First-principles data

At the HSE06 level, a neutral oxygen monovacancy (V(O)) (4-fold site) in Co3FeMgO8 (R-3m, no. 166) (26-atom cell) shows a total spin moment m_s of the cell of 10.22 μ_B and a max. atomic spin moment m_s of 3.925 μ_B.

At the Hartree-Fock level, a neutral Sr-on-Te antisite in SrTeO4 (C2/c) (24-atom cell) shows a total spin moment m_s of the cell of 4 μ_B and a max. atomic spin moment m_s of 0.935 μ_B.